[r2SCAN+rVV10] Mg2Si(110) [Fm-3m] on a NaI(110) [Fm-3m] substrate: work of separation = 0.668 J/m², shortest distance across = 2.96 Å, interface dipole = 1.31 eV
[r2SCAN+rVV10] P6/mmm FeSn(0001) on P-3m1 CaI2(0001) (remark: this method failed a lab check: work of separation): work of separation = 0.234 J/m²